Relaxed structures from a DFT study of the etch step *ZrCl2 + HCl(g) → *ZrCl2-Cl + H (on 1 O), where Cl is shared with Zr (HCl splitting its H-Cl bond; once the site has reacted with 2 HCl) on bare monoclinic ZrO2(001)

They can include metastable forms, forms that only their symmetry keeps from distorting, and reference structures, such as a clean host or a free molecule. Many lattices were held, and may come from another functional. Learned potentials proposed many of the starting structures, and made any amorphous part.

A slab (3 Cl, 3 H, 64 O and 32 Zr atoms), relaxed in r2SCAN+rVV10 with the first 24 atoms held:
102
Lattice="10.2553 0 0 0 10.4642 0 0 0 25" pbc="T T F"
O 4.068 3.734 6
O 9.196 3.734 6
O 4.068 8.966 6
O 9.196 8.966 6
O 1.314 1.067 6.239
O 6.441 1.067 6.239
O 1.314 6.299 6.239
O 6.441 6.299 6.239
Zr 2.827 5.001 6.896
Zr 7.954 5.001 6.896
Zr 2.827 10.233 6.896
Zr 7.954 10.233 6.896
Zr 0.121 2.426 7.085
Zr 5.249 2.426 7.085
Zr 0.121 7.658 7.085
Zr 5.249 7.658 7.085
O 1.55 3.726 7.686
O 6.678 3.726 7.686
O 1.55 8.959 7.686
O 6.678 8.959 7.686
O 3.697 1.302 7.989
O 8.825 1.302 7.989
O 3.697 6.534 7.989
O 8.825 6.534 7.989
O 3.961 3.998 8.602
O 9.084 3.985 8.595
O 3.945 9.227 8.616
O 9.074 9.22 8.613
O 0.944 1.561 8.955
O 6.062 1.575 8.956
O 0.938 6.803 8.964
O 6.058 6.821 8.975
Zr 2.51 2.827 9.488
Zr 7.623 2.834 9.5
Zr 2.481 8.078 9.511
Zr 7.613 8.075 9.515
Zr 4.804 0.244 9.81
Zr 9.936 0.237 9.806
Zr 4.812 5.474 9.828
Zr 9.938 5.458 9.8
O 1.214 4.143 10.349
O 6.377 4.203 10.335
O 1.175 9.363 10.398
O 6.332 9.393 10.379
O 8.394 1.304 10.716
O 3.308 1.356 10.709
O 8.39 6.542 10.752
O 3.264 6.58 10.754
O 3.647 3.925 11.204
O 8.782 3.895 11.191
O 3.555 9.149 11.244
O 8.711 9.103 11.247
O 0.548 1.063 11.616
O 5.713 1.098 11.606
O 0.517 6.263 11.636
O 5.645 6.306 11.673
Zr 2.068 4.946 12.149
Zr 7.214 10.262 12.146
Zr 7.258 5.023 12.154
Zr 2.007 10.184 12.213
Zr 4.496 2.456 12.454
Zr 9.634 2.489 12.474
Zr 4.32 7.634 12.492
Zr 9.499 7.581 12.505
O 6.081 3.635 12.979
O 0.946 3.602 13.085
O 0.683 8.932 13.146
O 5.74 9.129 13.083
O 3.031 1.221 13.304
O 8.126 1.344 13.356
O 2.806 6.438 13.407
O 7.938 6.559 13.439
O 8.466 4.018 13.847
O 3.331 3.854 13.866
O 3.093 9.047 13.931
O 8.233 9.215 13.913
O 0.392 1.397 14.258
O 0.109 6.626 14.266
O 5.186 6.848 14.272
O 5.399 1.615 14.362
Zr 7.046 2.805 14.827
Zr 6.675 8.082 14.826
Zr 4.293 0.009 14.892
Zr 2.079 2.437 14.863
Zr 1.57 7.829 14.933
Zr 9.217 0.24 14.956
Zr 3.945 5.454 15.064
Zr 8.891 5.602 15.327
O 5.824 4.492 15.445
O 2.88 0.945 15.885
O 8.012 1.342 15.946
O 0.348 9.381 15.908
O 5.62 9.383 15.86
O 2.904 6.847 15.974
O 7.612 6.868 16.052
Cl 0.443 3.771 16.21
H 6.169 4.656 16.339
O 7.913 3.998 16.48
H 0.123 8.956 16.758
Cl 3.431 3.756 16.896
H 8.475 3.436 17.026
Cl 0.114 6.775 17.191
